Computed values

| formula | space group | method | result |
|---|---|---|---|
| Cd2Zn2SeTe3 | No. 156 | HSE03 | theoretical VBM–CBM gap 0.88 eV |
| IrAlF6 | No. 148 | r2SCAN meta-GGA | enthalpy of formation -2.66 eV/atom |
| Ir2PdGe3 | No. 123 | DFT (PBEsol) | lowest zone-centre optic mode frequency (negative when imaginary) 31.96 cm-1 |
| ScWF6 | Fm-3m | r2SCAN meta-GGA | volume per atom 16.6 Å³ per atom |